Computed values

gas-phase dissociative electron attachment e⁻ + InH2(OSiMe3) → InH(OSiMe3) + H⁻; CCSD(T)//ωB97X-D3(BJ) (remark: not checked against measurements); thermodynamic threshold (T = 0 K) 2.22 eV
the gas-phase dissociative ionization e⁻ + PPhCl2 → PPhCl + Cl⁺ + 2 e⁻; ωB97M-V//ωB97X-D3(BJ) (remark: not checked against measurements); thermodynamic threshold (T = 0 K) 16.33 eV